r2SCAN+rVV10 run on Tl2ZrSnS4 (C2/c, #15) (remark: the crystal is unstable) finished: S release energy relative to solid S = 1.00 eV per S atom
r2SCAN+rVV10 run on RbCuZrS3 (Cmcm, #63) finished: S release energy relative to solid S = 1.86 eV per S atom, weight loss as sulfur in the first decomposition step = 7.1 %
r2SCAN+rVV10 run on KScS2 (R-3m, #166) finished: S release energy relative to solid S = 3.90 eV per S atom, weight loss as sulfur in the first decomposition step = 21.6 %
r2SCAN+rVV10 run on PbSnS2 (P2_1/m, #11) (remark: the crystal is unstable) finished: S release energy relative to solid S = 0.99 eV per S atom
r2SCAN+rVV10 run on Y2Mg2S5 (Cmcm, #63) (remark: the crystal is unstable) finished: S release energy relative to solid S = 1.90 eV per S atom
r2SCAN+rVV10 run on KCuThS3 (Cmcm, #63) finished: S release energy relative to solid S = 1.32 eV per S atom, weight loss as sulfur in the first decomposition step = 3.7 %
r2SCAN+rVV10 run on RbLaS2 (R-3m) finished: S release energy relative to solid S = 3.83 eV per S atom, weight loss as sulfur in the first decomposition step = 11.1 %
rev-vdW-DF2 run on Th2SeS3 (P2_1/m, #11), species: S Th2S3, start: crystal (remark: the crystal is unstable) finished: S release energy relative to solid S = 2.12 eV per S atom, energy to give off solid Th2S3 = 1.95 eV per formula unit of Th₂S₃
r2SCAN+rVV10 run on CsSnS2 (C2, #5) (remark: the crystal is unstable) finished: S release energy relative to solid S = 0.68 eV per S atom
r2SCAN+rVV10 run on Sn2P2S6 (P2_1/c, #14) finished: S release energy relative to solid S = 0.54 eV per S atom, weight loss as sulfur in the first decomposition step = 26.1 %
r2SCAN+rVV10 run on K2MgSc2S5 (R3m, #160) (remark: the crystal is unstable) finished: S release energy relative to solid S = 3.13 eV per S atom
r2SCAN+rVV10 run on NaInS2 (P2/m, #10) (remark: the crystal is unstable) finished: S release energy relative to solid S = 1.56 eV per S atom
r2SCAN+rVV10 run on CsCuHfS3 (Cmcm) finished: S release energy relative to solid S = 1.75 eV per S atom, weight loss as sulfur in the first decomposition step = 4.5 %
r2SCAN+rVV10 run on Rb2Ac3AsS4 (R-3m, #166) (remark: the crystal is unstable) finished: S release energy relative to solid S = 3.73 eV per S atom
r2SCAN+rVV10 run on AcTh2PS4 (P212121) (remark: the crystal is unstable) finished: S release energy relative to solid S = 1.63 eV per S atom
r2SCAN+rVV10 run on K2CaY2S5 (R3m, #160) (remark: the crystal is unstable) finished: S release energy relative to solid S = 3.96 eV per S atom
r2SCAN+rVV10 run on La2SnS5 (Pbam, #55) finished: S release energy relative to solid S = 0.86 eV per S atom, weight loss as sulfur in the first decomposition step = 5.8 %
r²SCAN run on Sr2GeS4 (P2_1/m, #11) finished: S release energy relative to solid S = 0.79 eV per S atom, weight loss as sulfur in the first decomposition step = 17.0 %
r²SCAN run on CaAl3GeS5 (P-3m1) (remark: the crystal is unstable) finished: S release energy relative to solid S = 1.94 eV per S atom
r2SCAN+rVV10 run on Ra2BaTiS5 (Fmmm, #69) finished: S release energy relative to solid S = 2.12 eV per S atom, weight loss as sulfur in the first decomposition step = 1.8 %